orthorhombic CsI₅ (023) (Cmcm, orthorhombic) was studied in r2SCAN+rVV10, where its surface energy equals 0.2 J/m².
Within r2SCAN+rVV10, tetragonal LaTh₄N₅ (310) (I4/m, tetragonal) is found to have a surface energy of 1.3 J/m².
Within RPBE, the (123) surface of Ru5CuAl6 (Immm) is found to have a surface energy of 2.0 J/m².
cubic antiperovskite Mn₃InN (100) was studied in r²SCAN, where its surface energy equals 1.0 J/m².
Within PBEsol, tetragonal Hf₄NiGa (100) (P4/mcc, tetragonal) (without spin polarization) is found to have a surface energy of 2.1 J/m².
Within r2SCAN+rVV10, cubic Th₃TlC (210) (Pm3̄m, cubic) is found to have a surface energy of 1.5 J/m².
orthorhombic BaSnS₃ (012) (Pnma, orthorhombic) was studied in r²SCAN, where its surface energy equals 0.4 J/m².
monoclinic Cd₃Te₂Se (331̄) (Cc, monoclinic) was studied in r2SCAN+rVV10, where its surface energy equals 0.4 J/m².
Within r²SCAN, trigonal Rh₃Sn₂ (101̄1) (P3̄m1, trigonal) is found to have a surface energy of 1.1 J/m².
Within r²SCAN, triclinic Ba₇TiW₈O₃₂ (1̄21) (P1, triclinic) (remark: may be polar) is found to have a surface energy of 0.5 J/m².
Within r²SCAN, rhombohedral LaWN₃ (112̄0) is found to have a surface energy of 1.4 J/m².
orthorhombic Zn₇In₈Al₈SnO₃₂ (110) (Fmm2, orthorhombic) was studied in r²SCAN, where its surface energy equals 1.0 J/m².